Compound	System	Functional	Remark	Energy of the transition state relative to the gas-phase reactant [eV]	Energy of the transition state less that on the clean surface, both relative to the gas [eV]
dissociation of adsorbed (CH3)3CNH2 into adsorbed CH3C(CH2)(CH3)NH2 and H on CO-precovered Ir(111) (7.8 CO per nm²)	in-plane cell area 1.03 nm²	RPBE//rev-vdW-DF2	the layer rearranges into a higher form than its reference, and a lower one may exist	2.66	2.18